PET-OMat-S (machine-learned potential) gives LiAgV₂O₄ (space group P2/m, No. 10) a B0 of 121 GPa.